First-principles data

With r2SCAN meta-GGA, we obtain for CeTbSe3 (space group Pnma) a density of 6.84 g/cm³ and an energy above competing phases of -4 meV/atom.

With r2SCAN meta-GGA, we obtain for Lu8Al4C9 (space group P2/m) (remark: the magnetic order is undecided) a largest atomic moment of 0.03 μB, a magnetisation of 0.03 T and a size of the spin polarisation at Fermi level of 43 %.

With the study of doping limits (r2SCAN, against HSE06's band edges), we obtain for 6H-aluminum nitride (space group P63mc) a p-type doping limit above the valence-band top of 0.44 eV and a n-type doping limit below the conduction-band bottom of -0.94 eV.

Calculations on AuVO4 (space group C2/c) with r2SCAN+U yield a shear modulus of 18 GPa and a Young's modulus of 43 GPa.

Calculations on Si39BC39As (space group P1) with DD-r2SCANH with spin-orbit coupling yield a computed band gap of 3.2 eV.

Calculations on Ca2BiSbO6 (space group R3) with r2SCAN meta-GGA yield a net moment of 0.0 μB per atom.

With r2SCAN meta-GGA, we obtain for TaW3N6 (space group P63/mcm) (rich: N) a surface energy of the lowest termination of the easiest face at the N-rich limit of 2.12 J/m².

With r2SCAN meta-GGA, we obtain for Re2PtN (space group P-6m2) a density of 19.49 g/cm³, an energy above competing phases of 323 meV/atom, a cohesive energy of 6.25 eV/atom and a states at Fermi level of 0.80 per eV per atom.

With r2SCAN meta-GGA, we obtain for CdSe3I2 (space group P-1) a volume of 37 Å³ per atom.

Calculations on SrTiSiO5 (space group C2/c) with r2SCAN meta-GGA yield a net moment of 0.0 μB per atom.

Calculations on HfCu2As2 (space group P-3m1) with r2SCAN meta-GGA yield a shear modulus of 48 GPa and a Young's modulus of 128 GPa.

With r2SCAN meta-GGA, we obtain for Hf4Ta4Si9P3S4 (space group P4mm) a mean surface energy of the equilibrium shape of 0.68 J/m², a share of the equilibrium shape on its main form of face of 72 %, a flatness of the equilibrium shape of 5.3, an elongation of the equilibrium shape of 1, a sphericity of the equilibrium shape of 0.61 and a formation energy of a 5 nm particle of -0.779 eV per atom.

With r2SCAN+rVV10, we obtain for the ordered Hf0.25Ti0.75O2(1 0 1) surface (space group C222) an ionization potential of 7.2 eV.

Calculations on the (110) surface of Cs2NbI4F2 (space group I4/mmm) with r2SCAN+rVV10 (remark: perhaps lowered by a distortion) yield a surface energy of 0.2 J/m².

Calculations on CsAl7Sb4As2Te2 (space group I-4m2) with r2SCAN+rVV10 yield an energy of formation of -0.5 eV per atom.

Calculations on Li2BiTaO6 (space group R-3) with r2SCAN+rVV10 yield a density of 7.18 g/cm³, an energy above competing phases of 75 meV/atom and a cohesive energy of 5.22 eV/atom.

With r2SCAN meta-GGA, we obtain for Ga3F8 (space group C2/m) a computed band gap of 4.8 eV.

With r2SCAN meta-GGA, we obtain for the (001) surface of Zn2AlO2(BO3) (space group Pbam) a surface energy of 0.9 J/m².

With band alignment in G0W0 (on r2SCAN's bands), we obtain for the SrHf(BO3)2(10-14) surface (space group R-3c) an ionisation energy by G0W0 at the most stable face of 9.47 eV and an electron affinity by G0W0 at the most stable face of 1.22 eV.

With r2SCAN+rVV10, we obtain for Rb2BiSbTe4 (space group R-3m) a bulk modulus of 30 GPa.

With r2SCAN meta-GGA, we obtain for Zr15WO9N16 (space group R3) a bulk modulus of 199 GPa.

Calculations on MgHfPtZn (space group F-43m) with r2SCAN meta-GGA yield a bulk modulus of 138 GPa.

With HSE06 hybrid DFT, we obtain for CuBeGa2Si3BN8 (space group Pc) a computed least direct gap of 3.85 eV and a density of 4.73 g/cm³.

Calculations on PbCdAl2Hf9N6 (space group P3m1) with DFT (PBEsol) yield an energy of formation of -1.3 eV per atom.